chlorinated monoclinic HfO2(-111), with 2.3 terminal Cl and 6.9 bridging Cl per nm², one impact of a neutral 25 eV Ar atom, incident along the normal, on a line that passes 0.48 Å from Cl 1.1 Å above the top and 1.72 Å from Hf 0.6 Å below the top, slab at 0 K, depths below the host's highest atom, negative above it / r2SCAN molecular dynamics (remark: one trajectory, not a mean) / projectile depth after 50 fs: -1.95 Å / projectile depth after 92.8 fs: -1.74 Å / projectile depth after 175.4 fs: -1.87 Å / projectile depth after 250.4 fs: -2.66 Å / projectile depth after 303.7 fs: -3.83 Å / projectile depth after 348.7 fs: -5.09 Å
amorphous In-Ga-O with In:Ga = 1:5, In atom (bonded to 6 O at 2.09 to 2.54 Å), defect-free, quenched sample 1 / r2SCAN with semicore states (remark: such values missed their lab check, which had only other elements; a learned potential made the glass; the sign means little, as η is near 1) / ¹¹⁵In quadrupolar coupling constant C_Q: -179 MHz
Cu (111), bare, tetrakis(dimethylamido)hafnium adsorbed on a full inhibitor layer of butanethiol (bound by BuSH → C4H9S* + ½ H2; 6.1 per nm²), 1.48 nm² cell / r2SCAN+rVV10 / closest-contact distance r_min from adsorbate H to inhibitor H: 2.34 Å / height of the precursor's Hf relative to the undisturbed layer's topmost non-H atom: 4.4 Å / total Bader charge of the adsorbed molecule: 0.01 e
isolated neutral Cl–La atom pair, lowest electronic state found, spin-unrestricted / scalar-relativistic MP2 (remark: unlike r2SCAN's) / 2M_S at R = 0.4 Å: 0.00 / 2M_S at R = 1 Å: 0.00 / 2M_S at R = 1.2 Å: 0.00 / 2M_S at R = 1.5 Å: 0.00 / 2M_S at R = 1.6 Å: 0.00 / 2M_S at R = 2 Å: 0.00
Cu2O (space group Pn-3m), Gd on Cu's site / r2SCAN with HSE06 band edges (remark: a further charge may be stable) / upper limit of the stable charge-state range: 2 e / lowest stable charge state q: 1 e
HNEtMe adsorbed on bare Mo(110), coverage 0.89 per nm², intact / r2SCAN+rVV10 / shortest bond from adsorbate N to surface Mo: 2.34 Å / largest adsorption-induced change in C-N bond length: 0.032 Å
gaseous TiS, name: titanium monosulfide / ωB97M-V//ωB97X-D3(BJ) / ΔE for cation relaxation from the neutral equilibrium structure: -0.03 eV
hydroxylated α-cristobalite SiO2(101) with 4.9 single silanols per nm², reaction O-SiH(NMe2)2* + OH → O-Si(NMe2)2(OH)* + H (ligand's substitution by a radical; following O-H* + SiH(NMe2)3 → O-SiH(NMe2)2* + HNMe2; the grafted Si is bonded to one O of the surface), 1.63 nm² cell / ωB97M-V//r2SCAN+rVV10 (remark: not checked against measurements; the surface has already gained unpaired spins) / adsorption energy of the reactant before it reacts (negative values mean binding): -1.42 eV
tetragonal (P4mm) BaTiO3(001) sandwiched between short-circuited Pt(001) electrodes, 17 cation planes thick, ending in BaO, at -3% biaxial strain, fcc Pt strained to fit the film, single domain / PBEsol on r2SCAN+rVV10 geometries (remark: not checked against measurements; an interface reacted) / out-of-plane electric field in the film (negative when opposite to the polarization): 0.8 MV/cm
an isolated pair of neutral Co and Cs atoms, lowest electronic state found, head-on collision, by centre-of-mass energy / scalar-relativistic LDA (remark: not checked against measurements) / minimum internuclear distance at a collision energy of 1 eV: 1.784 Å / minimum internuclear distance at a collision energy of 3 eV: 1.689 Å / minimum internuclear distance at a collision energy of 10 eV: 1.524 Å / minimum internuclear distance at a collision energy of 30 eV: 1.323 Å / minimum internuclear distance at a collision energy of 100 eV: 1.078 Å / minimum internuclear distance at a collision energy of 300 eV: 0.860 Å
CH2NC* dissociation to CHNC* + H* at the (111) surface of nickel / harmonic transition-state theory on RPBE//rev-vdW-DF2 / base-10 logarithm of the forward reaction rate constant in s⁻¹ at 200 °C: 1.2 / base-10 logarithm of the forward reaction rate constant in s⁻¹ at 300 °C: 3.1 / base-10 logarithm of the forward reaction rate constant in s⁻¹ at 400 °C: 4.4 / log10 of the reverse reaction rate per site in s⁻¹ at unit coverages and 300 °C: 8.5
In-Ga-Zn oxide (amorphous, 1:1:2 metal atomic ratio), Zn atom (bonded to 4 O; 3.59 Å from the defect) at an O vacancy holding one H (charge +1; as H on metal; the missing O was bonded to 1 In and 3 Zn; nearest metals Zn at 1.8 Å, In at 2.1 Å, Zn at 2.3 Å, Zn at 2.5 Å and Zn at 3.6 Å) / r2SCAN meta-GGA (remark: such values missed their lab check; a learned potential made the glass) / QCC C_Q for Zn-67: -16.2 MHz / ηQ: 0.20
4H-silicon carbide, V_C–F_C complex, 4H polytype, charge +1, Cs symmetry / RPBE at r2SCAN's lattice / F–Si bond length at the defect: 1.658 Å
the gas-phase reaction Al(OH)3 → Al(OH)2 + OH / ωB97M-V//PBE0-D3(BJ) (remark: not checked against measurements) / bond strength as the dissociation enthalpy at T = 298 K: 542.5 kJ/mol / Gibbs free energy change of the reaction at 298 K and 1 bar: 495 kJ/mol / Gibbs free energy change of the reaction at 500 K and 1 bar: 463 kJ/mol / Gibbs free energy change of the reaction at 700 K and 1 bar: 431 kJ/mol
Cl-terminated Si(001)-2×1 (except at the reaction site), reaction AlCl3(g) → AlCl2* + Cl* (dissociative adsorption) at the two atoms of one dimer (bare Si and bare Si), 2.36 nm² cell / RPBE//r2SCAN+rVV10 (remark: not checked against measurements) / ΔE_ads of the pre-reaction complex (negative when bound): -0.82 eV / reaction energy relative to the separated reactants: -0.88 eV
fcc Ir Σ7(321)[-111] symmetric tilt GB with S solute, substituting for Ir, 1.21 solute atoms per nm² / LAK + Landauer transport (remark: the same calculation in r2SCAN missed its lab check on pure metals' clean boundaries; may not be converged) / impurity-induced excess boundary resistance (resistance × area): 0.005 fΩ m² / area-specific resistance: 0.822 fΩ m² / electron reflection coefficient R (mean): 61.8 % / Landauer–Büttiker conductance per unit area: 0.7524 ×10¹⁵ S/m²